First-principles data

interstitial H in amorphous In2O3 (in cells of 150 atoms), N = 150 atoms, sample 4, EF − E_CBM = 0, with respect to ½H₂ | HSE06 (remark: a learned potential made the glass; not checked against measurements; includes a lasting rearrangement of the glass) | formation energy at the energetically preferred site for a hydroxyl beside a pair of trapped electrons, net charge -1 0.19 eV
Si₂Cl₆* → 2SiCl₃* step on Si-terminated CoSi₂(111) + 8.1 Cl/nm², slab area 1.12 × 10⁻¹⁴ cm² per cell | RPBE//rev-vdW-DF2 (remark: the surface itself rearranges; the barrier may be too high, as the path starts above the reactants' lowest state; the layer rearranges into a higher form than its reference, and a lower one may exist; only an estimate, as no saddle converged; further bonds break past the saddle; the reactant is unbound in this method, so this means little) | activation energy from the adsorbed reactant 8.51 eV
h-boron nitride, C incorporated on the B sublattice neighboring a missing N atom, at the measured lattice, charge +1, spin 1/2, about C2v symmetry, nucleus: B with 2 N at 1.42 to 1.47 Å, 2.66 Å from the atom with the most spin, mean of 2 alike | HSE06 (remark: in a test radical the isotropic part was over 25% off the all-electron value) | boron-11 hyperfine tensor eigenvalue closest to zero 101 MHz | intermediate-magnitude principal value of the ¹¹B hyperfine tensor 102 MHz | largest-magnitude principal value of the ¹¹B hyperfine tensor 127 MHz | core-polarization correction to the ¹¹B Fermi-contact hyperfine coupling -6.92 MHz
SiH₂F₂(a) → SiH₂F(a) + F(a) on the Si-terminated (110) face of Mo₅Si₃ | rev-vdW-DF2 (remark: this method missed its lab check; it probably has a faster way to split) | activation energy from the adsorbed reactant 1.38 eV | saddle-point energy with respect to the gaseous reactant 0.18 eV
zinc oxide, Ag incorporated on the Zn sublattice neighboring a missing Zn atom, charge 0, spin 1/2, about Cs symmetry, nucleus: O with 4 Zn at 1.97 to 1.98 Å, 2.98 Å from the atom with the most spin, mean of 2 alike | r²SCAN on HSE06 geometries (remark: in a test radical the isotropic part was over 25% off the all-electron value) | isotropic part of the ¹⁷O hyperfine tensor -4.06 MHz | anisotropic ¹⁷O hyperfine coupling constant b (A∥ = a + 2b) -6.76 MHz
polar orthorhombic (Pca21) HfO₂ with Ba on 3.12% of the cation sites and W on 3.12% of the cation sites, unstressed, a single quasi-random Hf₃₀BaWO₆₄ supercell, uniform P reversal in which polar and spacer layers trade places | r²SCAN+rVV10 | saddle-point volume per cation site 35.32 Å^3 | computed Eg (at the transition state) 3.22 eV
short-circuited Ru(0001)/HfO₂(111)/Ru(0001) capacitor with a polar Pca2_1 film, 6 cation planes thick, hcp Ru strained to fit the film, abrupt single-domain model, polarization counted from cubic fluorite, with 1/2 O added for each outermost cation at its top interface, polarized toward the top interface | RPBE on r²SCAN+rVV10 geometries (remark: the same calculation in HSE06 missed its lab check) | EC − EF at the interface that the polarisation points away from 2.06 eV | electron Schottky barrier height with polarization pointing toward the interface 2.58 eV | hole SBH at the interface on the tail side of the polarization vector 2.54 eV | hole injection barrier at the electrode to which the polarization points 2.02 eV
SiH(CH₃)₃ on the (111) surface of platinum | RPBE//rev-vdW-DF2 (remark: the same calculation in rev-vdW-DF2 missed its lab check) | energy of adsorption (negative = exothermic) 0.32 eV | energy of formation from CH₄(g), SiH₄(g) and H₂(g) 1.31 eV
theta-aluminum oxide, N incorporated on the O sublattice, O site with 3 Al ligands, mean bond length 1.83 Å, net spin moment 1 μB when the charge is +2 and 0 μB when it is +1, metastable geometry at charge +1 | r²SCAN (remark: such values missed their lab check) | effective phonon energy ħΩ in charge state +2, along the +2/+1 configuration coordinate 48 meV | reorganization energy in charge state +1, from the optimized geometry of charge state +2 1.75 eV | mean number of phonons emitted (Huang–Rhys factor) on relaxing in charge state +1 from the charge +2 geometry 36 | effective phonon energy ħΩ in charge state +1, along the +2/+1 configuration coordinate 43 meV | emission FWHM at 0 K for electron capture in charge state +2 0.70 eV
cassiterite (tin dioxide), Sb incorporated on the Sn sublattice neighboring Zn incorporated on the Sn sublattice, charge +1, spin 1, about C1 symmetry, nucleus: O with 2 Sn at 2.17 to 2.18 Å and 1 Zn at 2.22 Å, 2.9 Å from the atom with the most spin | r²SCAN on HSE06 geometries (remark: in a test radical the isotropic part was over 25% off the all-electron value) | isotropic part of the ¹⁷O hyperfine tensor -46.4 MHz | anisotropic ¹⁷O hyperfine coupling constant b (A∥ = a + 2b) -57.4 MHz
the reaction SiCl3OH* → SiCl2OH* + Cl* on Si-terminated Mo3Si(110) precovered with 11.8 O per nm², 1.35 nm² cell | harmonic transition-state theory on r²SCAN+rVV10//rev-vdW-DF2 (remark: the same calculation in rev-vdW-DF2 missed its lab check on clean surfaces' barriers; the layer has a lower arrangement that the search missed; the surface itself rearranges) | common logarithm of the reaction probability per surface collision from the gas phase at 300 °C, layer blocking not included -7.9
bare Co(0001), adsorbed product of the step AlHMe2 → AlMe2* + H*, coverage 1.19 per nm² | r²SCAN on r²SCAN+rVV10 geometries (remark: the product may have lower forms) | electron work function (EWF) with adsorbate 4.55 eV
surface obtained by adding 13.5 F atoms per nm² to pristine Si(100) with tilted dimers in p(2×2) order, one impact of a neutral 15 eV Ar atom, incident along the normal, aimed at a point 0.1 Å from the highest atom, which is F, on a line that passes 0.10 Å from F 1.0 Å above the top and 1.01 Å from Si 0.2 Å below the top, slab at 0 K, at the moment of the greatest force on the projectile | r²SCAN (remark: not checked against measurements; one trajectory, not a mean) | potential energy V (zero for the slab at rest with the projectile far away) 5.89 eV
anatase TiO₂(001) following replacement of oxygen by bromine on the bare surface, 5.5 O/nm² removed and 2 Br added per O, periodic surface cell, 1.28 nm² in area | r²SCAN+rVV10 (remark: a rebuilt layer, which a real surface needn't reach; from a provisional projection; the starting surface has a lower form) | mean ICOHP per Br–Ti bond, added Br with 1 Ti neighbours -4.47 eV | mean ICOBI per Br–Ti bond, added Br with 1 Ti neighbors 1.08
low-density amorphous InGaZnO₄ (5.24 g/cm³), In atom (bonded to 4 O and 1 H; to 5 O without the defect; 1.84 Å from the defect) at an O vacancy holding two H (charge 0; as two H on metals; the missing O was bonded to 1 In, 1 Ga and 1 Zn; nearest metals Ga at 1.7 Å, Zn at 2.0 Å, In at 2.6 Å, Zn at 3.0 Å and In at 3.6 Å) | r²SCAN (remark: such values missed their lab check, which had only other elements; a learned potential made the glass; includes a lasting rearrangement of the glass) | ¹¹⁵In quadrupolar coupling constant C_Q -174 MHz | electric field gradient asymmetry parameter 0.52
β-gallium(III) oxide [C2/m], Ag incorporated on the Ga sublattice, defect charge -1, S = 1/2, Ga position (6 × O, d_avg = 2.00 Å), ~C1 point symmetry | DD-PBE0 on HSE06 geometries | integrated spin density summed over all Ag sites 0.57 electrons | integrated spin density summed over all Ga sites 0.00 electrons | integrated spin density summed over all O sites 0.43 electrons